Calculated properties

## monoclinic hafnium oxide (space group P21/c, no. 14), Zr atom occupying a Hf lattice site complexed with a Zr atom occupying a Hf lattice site (Zr_Hf–Zr_Hf), charge -1, spin 1/2, about C1 symmetry, nucleus: Hf with 7 O at 2.05 to 2.25 Å, 5.76 Å from the atom with the most spin
DD-PBE0 on HSE06 geometries results
Voronoi atomic spin population ρ: 0.007 electrons